First-principles data

1. Sc<sub>2</sub>TaNbO<sub>8</sub> (space group Cm, no. 8): r2SCAN meta-GGA (remark: doubtful: it includes the strain energy of another functional's geometry) mixing enthalpy with respect to Cmc21 ScTaO<sub>4</sub> and Cmc21 ScNbO<sub>4</sub> 1.458 meV/atom